Simulation summary

Formula	Symmetry	Method	Result
Ca3Pt8Ga	R3m	r²SCAN	average atomic basin volume of calcium from Bader analysis 12.6 Å3; average atomic basin volume of platinum from Bader analysis 20.8 Å3; average atomic basin volume of gallium from Bader analysis 16.9 Å3
Sr₅As₃	P6₃/mcm, hexagonal	r2SCAN+rVV10	average atomic basin volume of strontium from Bader analysis 22.0 Å3; average atomic basin volume of arsenic from Bader analysis 44.0 Å3
Ta₃GdO₉	Pnma, orthorhombic	r²SCAN	average atomic basin volume of gadolinium from Bader analysis 14.2 Å3; average atomic basin volume of tantalum from Bader analysis 8.9 Å3; average atomic basin volume of oxygen from Bader analysis 12.5 Å3
AlZn₃La₂	Imm2, orthorhombic	r²SCAN	average atomic basin volume of lanthanum from Bader analysis 25.2 Å3; average atomic basin volume of zinc from Bader analysis 24.6 Å3; average atomic basin volume of aluminum from Bader analysis 20.9 Å3
PtNa₄O₄	C2/m, monoclinic	r²SCAN	average atomic basin volume of sodium from Bader analysis 8.4 Å3; average atomic basin volume of platinum from Bader analysis 22.5 Å3; average atomic basin volume of oxygen from Bader analysis 15.9 Å3
PtKCl₆	C2/c, monoclinic	r2SCAN+rVV10	average atomic basin volume of potassium from Bader analysis 20.6 Å3; average atomic basin volume of platinum from Bader analysis 14.0 Å3; average atomic basin volume of chlorine from Bader analysis 25.9 Å3
InTi₆Sb	Amm2, orthorhombic	r²SCAN	average atomic basin volume of titanium from Bader analysis 14.6 Å3; average atomic basin volume of indium from Bader analysis 26.7 Å3; average atomic basin volume of antimony from Bader analysis 29.3 Å3
CsAuAl2Br8	R-3	r2SCAN+rVV10	average atomic basin volume of cesium from Bader analysis 38.3 Å3; average atomic basin volume of gold from Bader analysis 23.4 Å3; average atomic basin volume of aluminum from Bader analysis 5.4 Å3; average atomic basin volume of bromine from Bader analysis 37.7 Å3
GaMn₂BiS₆	P2₁/m, monoclinic	r²SCAN	average atomic basin volume of bismuth from Bader analysis 22.8 Å3; average atomic basin volume of manganese from Bader analysis 10.3 Å3; average atomic basin volume of gallium from Bader analysis 12.6 Å3; average atomic basin volume of sulfur from Bader analysis 26.1 Å3
Pt₅Fe₂Mo	Pbam, orthorhombic	r²SCAN	average atomic basin volume of molybdenum from Bader analysis 12.8 Å3; average atomic basin volume of iron from Bader analysis 9.9 Å3; average atomic basin volume of platinum from Bader analysis 16.9 Å3
Rb2Li2PbO4	C2/m	r²SCAN	average atomic basin volume of rubidium from Bader analysis 22.7 Å3; average atomic basin volume of lithium from Bader analysis 2.9 Å3; average atomic basin volume of lead from Bader analysis 14.5 Å3; average atomic basin volume of oxygen from Bader analysis 16.1 Å3
GaHgLiCl₄	C2/m, monoclinic	r2SCAN+rVV10	average atomic basin volume of lithium from Bader analysis 3.9 Å3; average atomic basin volume of mercury from Bader analysis 41.3 Å3; average atomic basin volume of gallium from Bader analysis 10.7 Å3; average atomic basin volume of chlorine from Bader analysis 32.7 Å3
ordered Ca₂Ga₀.₅Al₀.₅	F4̄3m, cubic	r²SCAN	average atomic basin volume of calcium from Bader analysis 19.8 Å3; average atomic basin volume of gallium from Bader analysis 54.3 Å3; average atomic basin volume of aluminum from Bader analysis 44.9 Å3
Cs3Tl3PbCl8	R-3m	r2SCAN+rVV10	average atomic basin volume of cesium from Bader analysis 38.4 Å3; average atomic basin volume of thallium from Bader analysis 33.3 Å3; average atomic basin volume of lead from Bader analysis 24.3 Å3; average atomic basin volume of chlorine from Bader analysis 35.1 Å3
K2SnSi6O15	P-1	r²SCAN	average atomic basin volume of potassium from Bader analysis 20.5 Å3; average atomic basin volume of tin from Bader analysis 9.6 Å3; average atomic basin volume of silicon from Bader analysis 2.7 Å3; average atomic basin volume of oxygen from Bader analysis 17.1 Å3
In₂MnSe₂S₂	R3m, rhombohedral	r2SCAN+rVV10	average atomic basin volume of manganese from Bader analysis 13.7 Å3; average atomic basin volume of indium from Bader analysis 18.1 Å3; average atomic basin volume of selenium from Bader analysis 31.6 Å3; average atomic basin volume of sulfur from Bader analysis 29.3 Å3